Crystal & Symmetry & System & Theory & Remark & Result \\
\hline
methylated a-SiO$_2$ representing SiOCH, with surface densities of 2.8 nm⁻² for Si-CH$_3$ and 1.4 nm⁻² for OH & - & reaction O-H* + SiH3Me → O-SiH2Me* + H2 (SiH3Me = methylsilane), 1.45 nm² cell & HSE06-D3(BJ)//r2SCAN+rVV10 & r2SCAN+rVV10 missed its lab check on barriers; one patch of a glass that a learned potential made; the slab may have a lower form & energy barrier with respect to the adsorbed state 1.69 eV; transition-state energy relative to the separated reactants 1.17 eV \\
gaseous Ge(OEt)3⁻ & - & singlet, anion of: triethoxogermanium & ωB97X-D3(BJ) & - & length of the shortest bond between central Ge and ligand O 1.866 Å; longest Ge–O distance from the central atom to a ligand 1.898 Å; minimum bond angle θ(O–Ge–O) 93 deg; widest angle at germanium between two Ge–O bonds 100 deg \\
the reaction Ti(CH3CH(CH3)O)3(NH2)* + H* → Ti(CH3CH(CH3)O)2(NH2)* + CH3CH(CH3)OH* on N/Ti-terminated TiN(100) & - & - & harmonic transition-state theory on r2SCAN+rVV10//rev-vdW-DF2 & the same calculation in rev-vdW-DF2 missed its lab check on barriers; the saddle is only one stage's, and another may be higher; DFT didn't follow the whole path & base-10 logarithm of the per-site forward rate constant in s⁻¹ at 200 °C and unit coverages -10.7; base-10 logarithm of the per-site forward rate constant in s⁻¹ at 300 °C and unit coverages -6.4; base-10 logarithm of the per-site forward rate constant in s⁻¹ at 400 °C and unit coverages -3.3; log10 of the reverse rate constant in s⁻¹ at 300 °C, per site at unit coverages 9.5 \\
gas-phase reaction CuF → Cu + F & - & - & r2SCAN-D4//PBE0-D3(BJ) & - & bond dissociation enthalpy, ΔH_298 413.3 kJ mol⁻¹ \\
Ruddlesden-Popper phase Sr$_3$Ti$_2$O$_7$ & - & (001) film clamped to the lattice of SrMoO3, space group Fmm2 & r2SCAN+rVV10 & not checked against measurements; functionals give different space groups & energy cost of straining the stress-free cell 92.1 meV per formula unit; mean biaxial stress (negative if compressive) 4.7 GPa; biaxial epitaxial strain η (negative = compressive, positive = tensile) 1.81 % \\
gas-phase dissociative ionization e⁻ + ZnH(hmds) → ZnH⁺ + hmds + 2 e⁻ & - & hmds: bis(trimethylsilyl)amido & r2SCAN-D4//ωB97X-D3(BJ) & not checked against measurements & thermochemical threshold E$_{th}$(0 K) 11.94 eV \\
Si-terminated tetragonal MoSi$_2$(112) with an adlayer of C atoms & - & 1.24 nm² cell & optB88-vdW//rev-vdW-DF2 & not checked against measurements; the surface itself rearranges & average formation energy per adsorbate with respect to CH$_4$ and H$_2$ gases, 2.4 adsorbates/nm² 2.20 eV; average formation energy per adsorbate with respect to CH$_4$ and H$_2$ gases, 4.8 adsorbates/nm² 2.23 eV \\
AlN & - & vacancy on the Al sublattice next to an O dopant on a N site ($\mathrm{V_{Al}}$–$\mathrm{O_{N}}$), charge +1, spin 3/2, about Cs symmetry, nucleus: Al with 4 N at 1.87 to 1.89 Å, 1.89 Å from the atom with the most spin, mean of 2 alike & DD-PBE0 on HSE06 geometries & a state with opposed spins is lower; the ground state is unsure; the isotropic part lacks core polarization & ²⁷Al isotropic hyperfine coupling constant -9.75 MHz; axial part b of the aluminum-27 hyperfine interaction (A∥ = A$_{iso}$ + 2b) 0.30 MHz \\
a-HfO$_2$ with an OH site density of 6.7 sites/nm² & - & reaction C6H13S* + H2O → HexSH + OH* at a full inhibitor layer of hexanethiol (bound by HexSH + OH* → C6H13S* + H2O; 4.2 per nm²), 1.19 nm² cell, gas at 10 Pa & transition-state theory on HSE06-D3(BJ)//r2SCAN+rVV10 & r2SCAN+rVV10 missed its lab check on layers' densities and losses; one patch of a glass that a learned potential made & Arrhenius activation energy of the reaction from the adsorbed state at 250 °C 0.96 eV; common logarithm of the forward reaction rate coefficient (per second, from the adsorbed state) at 250 °C 3.8; base-10 logarithm of the reverse rate coefficient in s⁻¹ at 250 °C 13.0; log10 of the reactive uptake coefficient at 250 °C -7.3 \\
rhombohedral ZnInGaO$_4$ & R3m, #160 & Ca dopant on a Ga site ($\mathrm{Ca_{Ga}}$), ordered model, charge -1, no free-carrier scattering, 1e20 defects/cm³ & HSE06 (partly with r2SCAN force constants) + T-matrix and Boltzmann transport & the same calculation in r2SCAN missed its lab check on dopants that give free carriers; the defect's scattering is probably a little low; the real, disordered material conducts heat much less well & mean phonon relaxation rate due to defect scattering at 0.5 THz 0.0082 ns⁻¹; mean phonon relaxation rate due to defect scattering at 1 THz 0.12 ns⁻¹; mean phonon relaxation rate due to defect scattering at 1.5 THz 0.65 ns⁻¹; mean phonon relaxation rate due to defect scattering at 2 THz 3.5 ns⁻¹; mean phonon relaxation rate due to defect scattering at 3 THz 41 ns⁻¹; mean phonon relaxation rate due to defect scattering at 4 THz 32 ns⁻¹ \\
heavily doped SiGe (F-43m) with 0.926% substitution of Si by Al ([Al] = 2.2×10²⁰ cm⁻³) & - & ordered alloy, periodic array of neutral dopants, at the undoped r2SCAN lattice, no spin-orbit coupling & LAK on r2SCAN geometries & the same calculation in HSE06 missed its lab check & rigid-band m*$_{opt}$ of the dopant-free host at matched hole concentration 0.304 mₑ; unscreened Drude plasma frequency of the pure host with equivalent rigid-band hole doping 0.991 eV \\
gaseous IrH(chd) & - & name: (1,3-cyclohexadiene)hydridoiridium & binary-encounter-Bethe (BEB) theory on Hartree-Fock orbitals with an ωB97M-V threshold & not checked against measurements; Hartree-Fock's electronic state may differ from DFT's & total electron impact ionisation cross-section at 50 eV 19.9 Å²; total electron impact ionisation cross-section at 70 eV 20.9 Å²; total electron impact ionisation cross-section at 100 eV 20.2 Å²; total electron impact ionisation cross-section at 200 eV 16.0 Å²; total electron impact ionisation cross-section at 500 eV 9.40 Å²; total electron impact ionisation cross-section at 1000 eV 5.70 Å² \\